crystal, symmetry, functional, rigidity modulus [GPa], Young modulus [GPa]
Ag2ZnSiTe4, I-42m, r²SCAN+rVV10, 16, 43
BaMgTe2, Pnma, r²SCAN, 17, 42
ThZnGe2, I4/mmm, r²SCAN+rVV10, 61, 152
Cs6Hg4Cd, P63mc, r²SCAN+rVV10, 2, 6